Calculated properties

Within r²SCAN + spin-orbit coupling, valence-band holes in orthorhombic Bi₂Se₃ (remark: The undoped crystal's own electrons and holes change the coefficient by 10 μV/K or more up to 10¹⁸ per cm³ at 600 K and up to 10¹⁹ at 900 K, and the second set's often at heavier doping and lower temperature too. Those values, of which some even have their sign reversed, hang on the gap, and on giving electrons and holes the same relaxation time. r2SCAN usually makes a gap too narrow. HSE06 gives these bands a gap of 0.99 eV) is found to have a Seebeck coefficient α for a doping density of 1e+18/cm³ at 300 K of 587 μV K⁻¹, a Seebeck coefficient α for a doping density of 1e+19/cm³ at 300 K of 389 μV K⁻¹, a Seebeck coefficient α for a doping density of 1e+20/cm³ at 300 K of 198 μV K⁻¹ and a Seebeck coefficient α for a doping density of 1e+21/cm³ at 300 K of 70 μV K⁻¹.